r²SCAN run on Al [Fm-3m], V on Al's site at the top of the slip by 1/6[11-2] on (111) finished: μ(V) at the nearest site to the fault plane = 1.66 μB, local magnetic moment on V in the bulk-like region away from the fault = 1.57 μB